Simulation summary

Within LAK on r²SCAN geometries, an In atom (neighbours O at 2.05, 2.06, 2.16 and 2.25 Å; nearest metal In at 3.15 Å; 2.19 Å from the defect) at an O vacancy (charge +1; the missing O was bonded to 2 In and 1 Zn; nearest metals In at 1.9 Å, In at 2.2 Å, Zn at 2.5 Å, Ga at 3.4 Å and Ga at 3.6 Å) in amorphous-phase InGaZnO<sub>4</sub> (remark: a learned potential made the glass; this form is never the stable one in HSE06) is found to have a net s spin on the atom (in its PAW sphere) of 0.033 electrons, a net p spin on the atom (in its PAW sphere) of 0.037 electrons and a net d spin on the atom (in its PAW sphere) of 0.006 electrons.

A Ga atom (neighbours O at 1.82, 1.86, 1.86 and 1.91 Å; nearest metal Zn at 2.82 Å; 2.09 Å from the defect) at an O vacancy (charge +1; the missing O was bonded to 2 Ga and 1 Zn; nearest metals Ga at 1.6 Å, Zn at 1.8 Å, Ga at 2.1 Å, Zn at 3.4 Å and Zn at 3.4 Å) in amorphous Ga-Zn oxide (Ga:Zn = 1:5) was studied in r2SCAN meta-GGA (remark: a learned potential made the glass; this form is never the stable one in HSE06), where its net s spin on the atom (in its PAW sphere) equals -0.002 electrons, its net p spin on the atom (in its PAW sphere) equals -0.002 electrons and its net d spin on the atom (in its PAW sphere) equals 0.000 electrons.

Within LAK on r²SCAN geometries, an O atom (neighbours Ga at 1.84 Å (which has 4 O), Ga at 1.84 Å (3 O), Zn at 2.09 Å (5 O); 2.59 Å from the defect) at an O vacancy (charge +1; the missing O was bonded to 1 In, 1 Ga and 2 Zn; nearest metals Ga at 1.6 Å, Zn at 1.8 Å, In at 2.6 Å, Zn at 2.8 Å and Ga at 3.4 Å) in amorphous phase of In-Ga-Zn-O with 1:3:2 cation stoichiometry (remark: a learned potential made the glass; this form is never the stable one in HSE06) is found to have a net s spin on the atom (in its PAW sphere) of 0.004 electrons and a net p spin on the atom (in its PAW sphere) of 0.062 electrons.

An O atom (neighbours In at 2.14 Å (which has 5 O), In at 2.23 Å (6 O), In at 2.27 Å (6 O), In at 2.34 Å (4 O); 4.75 Å from the defect) at an O vacancy holding one H (charge 0; as H on metal; the missing O was bonded to 3 In and 1 Zn; nearest metals Zn at 2.1 Å, In at 2.1 Å, In at 2.2 Å, In at 2.4 Å and In at 3.4 Å) in a-InZnO (In:Zn = 5:1) was studied in r2SCAN meta-GGA (remark: a learned potential made the glass; it may ionize in a larger cell; this form is never the stable one in HSE06), where its net s spin on the atom (in its PAW sphere) equals 0.006 electrons and its net p spin on the atom (in its PAW sphere) equals 0.049 electrons.

Within HSE06 on r²SCAN geometries, an O atom (neighbours Ga at 1.88 Å (which has 4 O), In at 2.03 Å (4 O), In at 2.19 Å (5 O); 2.25 Å from the defect) at an O vacancy (charge +1; the missing O was bonded to 3 In and 1 Ga; nearest metals In at 1.9 Å, In at 2.1 Å, Ga at 2.4 Å, In at 2.6 Å and In at 3.8 Å) in a-InGaO (In:Ga = 1:1) (remark: a learned potential made the glass; this form is never the stable one in HSE06) is found to have a net s spin on the atom (in its PAW sphere) of 0.006 electrons and a net p spin on the atom (in its PAW sphere) of 0.043 electrons.

An H atom (neighbours Zn at 1.71 Å (which has 3 O), Zn at 1.77 Å (4 O); nearest O at 2.44 and 2.63 Å) with the most spin in its sphere at an O vacancy holding two H (charge +1; as two H on metals; the missing O was bonded to 2 In and 1 Zn; nearest metals Zn at 1.8 Å, In at 2.1 Å, In at 2.2 Å, In at 3.2 Å and In at 3.4 Å) in a-InZnO (In:Zn = 1:1) was studied in r2SCAN meta-GGA (remark: a learned potential made the glass; the structure isn't a minimum in HSE06; this form is never the stable one in HSE06), where its net s spin on the atom (in its PAW sphere) equals 0.136 electrons.

Within r2SCAN meta-GGA, a Ga atom (neighbours O at 1.84, 1.85, 1.88 and 1.89 Å; nearest metal Ga at 3.14 Å; 4.55 Å from the defect) at an O vacancy (charge +1; the missing O was bonded to 1 In and 1 Ga; nearest metals Ga at 1.9 Å, In at 1.9 Å, Ga at 2.7 Å, Zn at 3.0 Å and Ga at 3.6 Å) in amorphous phase of In-Ga-Zn-O with 1:4:1 cation stoichiometry (remark: a learned potential made the glass; this form is never the stable one in HSE06) is found to have a net s spin on the atom (in its PAW sphere) of 0.002 electrons, a net p spin on the atom (in its PAW sphere) of 0.002 electrons and a net d spin on the atom (in its PAW sphere) of 0.001 electrons.

Within LAK on r²SCAN geometries, an O atom (neighbours Ga at 1.92 Å (which has 5 O), In at 2.15 Å (4 O), In at 2.21 Å (5 O), In at 2.38 Å (6 O); 3.55 Å from the defect) at an O vacancy holding one H (charge 0; as H on metal; the missing O was bonded to 1 In and 2 Zn; nearest metals Zn at 1.8 Å, Zn at 1.8 Å, In at 2.6 Å, Ga at 3.3 Å and Ga at 3.7 Å) in amorphous In-Ga-Zn oxide (In:Ga:Zn = 1:2:1) (remark: a learned potential made the glass; this form is never the stable one in HSE06) is found to have a net s spin on the atom (in its PAW sphere) of 0.007 electrons and a net p spin on the atom (in its PAW sphere) of 0.086 electrons.

An O atom (neighbours Ga at 1.87 Å (which has 4 O), Ga at 1.97 Å (5 O), Ga at 2.01 Å (5 O); 3.34 Å from the defect) at an O vacancy (charge +1; the missing O was bonded to 1 In, 1 Ga and 2 Zn; nearest metals Zn at 1.8 Å, Zn at 1.9 Å, Ga at 2.3 Å, In at 2.5 Å and Zn at 2.8 Å) in amorphous In-Ga-Zn oxide (In:Ga:Zn = 1:3:6) was studied in HSE06 on r²SCAN geometries (remark: a learned potential made the glass; this form is never the stable one in HSE06), where its net s spin on the atom (in its PAW sphere) equals 0.005 electrons and its net p spin on the atom (in its PAW sphere) equals 0.033 electrons.

Within HSE06 on r²SCAN geometries, a Zn atom (neighbours O at 1.87, 1.99, 2.02 and 2.03 Å; nearest metal Zn at 2.95 Å; 4.84 Å from the defect) at an O vacancy holding one H (charge 0; as H on metal; the missing O was bonded to 2 Ga and 1 Zn; nearest metals In at 1.9 Å, Zn at 2.2 Å, Ga at 2.7 Å, In at 3.0 Å and Ga at 3.1 Å) in amorphous phase of In-Ga-Zn-O with 1:1:2 cation stoichiometry (remark: a learned potential made the glass; it may ionize in a larger cell; this form is never the stable one in HSE06) is found to have a net s spin on the atom (in its PAW sphere) of 0.004 electrons, a net p spin on the atom (in its PAW sphere) of 0.004 electrons and a net d spin on the atom (in its PAW sphere) of 0.002 electrons.

Within HSE06 on r²SCAN geometries, an O atom (neighbours Ga at 1.92 Å (which has 3 O), Zn at 1.97 Å (4 O), Zn at 2.04 Å (4 O), Zn at 2.08 Å (4 O); 3.25 Å from the defect) at an O vacancy holding one H (charge 0; as H on metal; the missing O was bonded to 2 Ga and 2 Zn; nearest metals Ga at 1.8 Å, Ga at 1.8 Å, Zn at 2.3 Å, Zn at 2.3 Å and Zn at 3.5 Å) in a-GaZnO (Ga:Zn = 1:1) (remark: a learned potential made the glass; this form is never the stable one in HSE06) is found to have a net s spin on the atom (in its PAW sphere) of 0.012 electrons and a net p spin on the atom (in its PAW sphere) of 0.066 electrons.

Within r2SCAN meta-GGA, an In atom (neighbours O at 2.03, 2.06, 2.10, 2.21 and 2.30 Å; nearest metal Ga at 3.13 Å; 2.44 Å from the defect) at an O vacancy (charge +1; the missing O was bonded to 3 In; nearest metals In at 2.1 Å, In at 2.4 Å, In at 3.2 Å, In at 3.3 Å and Ga at 3.5 Å) in amorphous phase of In-Ga-Zn-O with 3:2:1 cation stoichiometry (remark: a learned potential made the glass; it may ionize in a larger cell; this form is never the stable one in HSE06) is found to have a net s spin on the atom (in its PAW sphere) of 0.018 electrons, a net p spin on the atom (in its PAW sphere) of 0.007 electrons and a net d spin on the atom (in its PAW sphere) of 0.003 electrons.